At the transition-state theory on HSE06-D3(BJ)//r2SCAN+rVV10 with a ωB97M-V cluster correction level, the etch step (*Si)(*SiH)2Si• + CF4(g) → (*Si)(*SiH)2SiF + CF3(g) (the dangling bond taking F from CF4) on (110) surface of silicon with every outermost atom terminated by a single hydrogen atom (1.25 nm² surface cell) (remark: r2SCAN+rVV10 missed its lab check on barriers; semilocal DFT tends to lower or remove radicals' barriers) shows a log base 10 of the number of barrier crossings per second per open site from the gas at 25 °C and 1 Torr of -22.8, a log base 10 of the number of barrier crossings per second per open site from the gas at 250 °C and 1 Torr of -11.5, a log base 10 of the number of barrier crossings per second per open site from the gas at 600 °C and 1 Torr of -5.3 and a log10 k (k in s⁻¹, reaction from the adsorbed state, 25 °C) of -14.3.
At the DD-RSH-CAM level, Rh(Al) in InAl3As4 (P-43m) (ordered alloy) shows a shortest Rh–As bond length, q = -2 of 2.46 Å and a Rh off-site displacement, q = -2 of 0.22 Å.
At the GGA-PBEsol level, the band of the antisymmetric Ti-N stretch of N bonded to Hf and five Ti (one mode per cell) at the reacting site after the step HfCl4 → HfCl3* + Cl* on pristine TiN(100) (cell area 1.2 nm²) (remark: the product may have lower forms) shows an average interatomic distance in the bonds that stretch of 2.218 Å.
At the transition-state theory on rev-vdW-DF2//r2SCAN+rVV10 level, the reaction Ga(CH3)2* → GaCH3* + CH3* (decomposition of an adsorbed fragment; the group's CH3 moves to a surface In atom that is bonded to its site, and its Ga atom bonds to a surface P atom that is two bonds from its site) at two bonded surface atoms (In-CH3 and P-Ga(CH3)2) on otherwise adsorbate-free InP(110) surface (1.47 nm² surface cell) (remark: r2SCAN+rVV10 missed its lab check on barriers) shows a common logarithm of the reaction rate constant over the barrier (s⁻¹) at T = 400 °C of 6.8, a common logarithm of the reaction rate constant over the barrier (s⁻¹) at T = 550 °C of 7.9 and a common logarithm of the reaction rate constant over the barrier (s⁻¹) at T = 700 °C of 8.6.
According to ωB97M-V//r2SCAN+rVV10, the reaction Ge-H* + SiH2(NEt2)2 → Ge-SiH2(NEt2)* + HNEt2 (ligand exchange on a hydrogen-ended surface) on Ge(100)-2×1 with both atoms of every dimer capped by a single H (1.28 nm² surface cell) (remark: not checked against measurements) has a reactant adsorption energy (negative if bound) of -0.76 eV, an energy of the separated products relative to the separated reactants of -0.07 eV, a reaction energy ΔE, separated reactants → adsorbed products (before desorption) of -0.40 eV and a desorption energy of the gaseous product of 0.33 eV.
According to r2SCAN+rVV10, Nb(Sb) in orthorhombic diantimony triselenide (substitutional on Wyckoff letter c (multiplicity 4), selenium coordination number 6, mean neighbour distance 2.95 Å) (remark: this charge state isn't settled) has a shortest Nb–Se bond length, q = +2 of 2.60 Å, a Nb off-site displacement, q = +2 of 0.65 Å, a shortest Nb–Se bond length, q = +1 of 2.68 Å, a Nb off-site displacement, q = +1 of 0.46 Å, a shortest Nb–Se bond length, q = 0 of 2.72 Å and a Nb off-site displacement, q = 0 of 0.47 Å.
At the CCSD(T)//ωB97X-D3(BJ) level, MoF5 + N2H4 → Mo(NH2NH)F4 + HF (gas-phase protonolysis) (remark: the same calculation in ωB97M-V missed its lab check on transition metals' reaction enthalpies) shows a heat of reaction ΔH at 298 K of -59.5 kJ/mol.
At the ωB97X-D3(BJ) level, Sn(CH3)3(OH) + H2O → Sn(CH3)2(OH)2 + CH4 (gas-phase protonolysis) shows an entropy change from separated reactants to the transition state on the singlet potential energy surface at 298 K and 1 bar of -164.6 J/(mol K) and a ΔE_ZPE (singlet TS minus separated reactants) of -1.0 kJ/mol.
According to ωB97M-V/SMD//B3LYP-D4, the aqueous oxidation of the Si-H bond of Si(OH)3-H by peracetic acid with HF (3 further explicit waters, etchant at 1 mol/L, its parts already together, an alternative to the lowest path found, multistep oxidation) (remark: this method missed its lab check) has an activation free energy at 25 °C (largest rise from the reactants or any earlier minimum) of 105.0 kJ/mol.
According to LAK on r2SCAN geometries, MgZnO2(Pmc21):Sb_Zn 6.25%, 1.3×10²¹ cm⁻³ (ordered alloy host, neutral dopants in a periodic supercell, lattice fixed at undoped r2SCAN values, C_s site, without spin-orbit coupling) (remark: the same calculation in HSE06 missed its lab check; another form is close in energy, and other methods may prefer it; the Fermi level is uncertain) has a Fermi level with the valence band maximum set to zero of 3.897 eV and an increase in the optical gap ΔE_g,opt of 1.054 eV.
At the LDA level, TiO2 (anatase, 16 f.u.) with Ti partially replaced by 3 V and 1 Li (relaxed to zero stress, lowest-energy configuration sampled) (remark: the same calculation in r2SCAN+rVV10 missed its lab check; these methods wrongly put other TiO2 phases below rutile) shows an energy relative to rutile of -28.5 meV per formula unit.
At the optB88-vdW//rev-vdW-DF2 level, the reaction CH3CH(CH3)OH* → CH3C(CH3)OH* + H* on Ru(0001) precovered with 1.3 hfac per nm² (1.59 nm² cell, hfac: hexafluoroacetylacetonate) (remark: the same calculation in rev-vdW-DF2 missed its lab check on clean surfaces' barriers) shows a reaction barrier measured from the adsorbed reactant of 1.07 eV.
According to PBEsol on rescaled r2SCAN geometries, the V_Co–Br complex in cobalt monoaluminide (Pm-3m) (Br coordinated by 8 Al and 6 Co, vacancy formation energy included, Br from HBr releasing H2, removed Co referenced to elemental Co) (remark: not checked against measurements; run without spin, though r2SCAN would give the crystal moments) has an energy of solution ΔE_sol (ZPE not included) of 5.71 eV and a solution energy E_sol with r²SCAN ZPE of 5.71 eV.
According to rev-vdW-DF2, Rh(cod)Cp adsorbed on Rh(211) precovered with 7.9 O per nm² (1.78 nm² cell, cod: 1,5-cyclooctadiene) has a shortest rhodium-rhodium bond from adsorbate to surface of 2.63 Å, a d_min(C–Rh), adsorbate C to surface Rh of 2.05 Å, a maximum Rh–C bond distance in the adsorbate of 2.30 Å and a longest C-C bond length in the adsorbate of 1.54 Å.
At the HSE level, vanadium (V, which isn't a vacancy) on Al's site in wurtzite AlN (P63mc) (charge -1, spin 3/2, about C1 symmetry, nucleus: Al with 4 N at 1.84 to 1.90 Å, 3.13 Å from the atom with the most spin) (remark: the isotropic part lacks core polarization) shows a smallest-magnitude principal component of A(²⁷Al) of 6.09 MHz, a principal ²⁷Al hyperfine coupling of second-largest magnitude of 6.22 MHz and a largest-magnitude principal component of A(²⁷Al) of 8.19 MHz.
According to r²SCAN, Sc on Si's site next to interstitial O in 4H-SiC (P63mc) (4H polytype, charge -1, Cs symmetry, atom: the defect's O, with 1 C, 1 Si and 1 Sc as neighbours) has a single-atom spring constant k_max along the stiffest direction with all other atoms clamped of 61.2 eV/Å², a self-force constant along the middle principal axis with the rest of the lattice frozen of 18.5 eV/Å² and an on-site force constant along the softest direction (all other atoms fixed) of 3.00 eV/Å².
At the LC-ωPBE-D3(BJ)/SMD//B3LYP-D4 with no outer waters level, the aqueous conversion of [HfCl3(H2O)4]⁺ (pentagonal bipyramidal, singlet) to [HfCl3(H2O)3]⁺ (octahedral, singlet) (balanced with H2O(l)) (remark: not checked against measurements) shows a Gibbs energy change under standard-state conditions at 25 °C of 3.5 kJ/mol.
At the TASK on r2SCAN geometries level, ZnTe (F-43m) with Br on 1.56% of the Te sites (2.8×10²⁰ cm⁻³) (periodic array of neutral dopants, at the undoped r2SCAN+rVV10 lattice, no spin-orbit coupling) (remark: not checked against measurements) shows a calculated undoped host band gap of 2.624 eV.
According to detailed balance with unit sticking on RPBE//rev-vdW-DF2, Al(CH3)2Br* on Al-terminated D0₂₃ (tI16) ZrAl3(110) (remark: the same calculation in rev-vdW-DF2 missed its lab check on binding energies; some starts fell apart, so it may be short-lived) has a lg(k_des/s⁻¹) at T = 200 °C of 11.7, a lg(k_des/s⁻¹) at T = 300 °C of 12.7 and a lg(k_des/s⁻¹) at T = 400 °C of 13.4.
According to r2SCAN+rVV10, the P21/c monoclinic phase of ZrO2 with Ge dopants on 6.25% of cation sites and Ti co-dopants on 6.25% (unstressed, disorder represented by a single Zr28Ge2Ti2O64 quasirandom cell) (remark: not checked against measurements) has a bulk modulus K (VRH) of 195 GPa and a polycrystalline shear modulus in the Hill approximation of 81 GPa.
At the HSE06-D3(BJ)//r2SCAN+rVV10 level, the etch step *Ga + *OH + HF(g) + HF(g) → *Ga-F + HF(g) + H2O(g) (HF turning OH into H2O, with a second HF as the proton's relay) on hydroxylated beta-phase Ga2O3(010) carrying 5.8 on-top OH and 5.8 bridging OH per nm² (1.37 nm² surface cell) (remark: not checked against measurements; a better way to the gas may need less) shows a total desorption energy of the two gaseous products of 1.97 eV.
According to HSE06 on r2SCAN+rVV10 geometries, Ca-Si codoped zincblende Al0.75Sc0.25N with 2.08% and 2.08% of the cations replaced, respectively (unstressed, disorder represented by a single Al34Sc12SiCaN48 quasirandom cell) (remark: this method missed its lab check) has a calculated energy gap (counting any defect levels) of 3.55 eV.
According to HSE06 ΔSCF on r2SCAN+rVV10 geometries, a C atom (bonded to 3 H and C; one of 8 alike) of intact adsorbed Ti(OiPr)4 on hydroxylated monoclinic HfO2(-111), with 2.3 terminal OH and 2.3 bridging OH per nm² (coverage 0.57 per nm²) (remark: its lab check passed, but had no case like this) has a binding energy E_b of the carbon 1s level with respect to the vacuum level of the surface without adsorbates (calibrated to one measured line) of 289.72 eV.
At the RPA@PBEsol//r2SCAN+rVV10 level, the reaction HF(g) → HF(surface, split or whole) on surface-hydroxylated m-ZrO2(001) having 7.5 bridging hydroxyls (OH) per nm² and then taking up 5.6 HF/nm² (1.07 nm² surface cell) (remark: not checked against measurements; a lower structure may exist; a rebuilt layer, which a real surface needn't reach) shows an integral reaction energy at this coverage, averaged from zero coverage of -1.31 eV.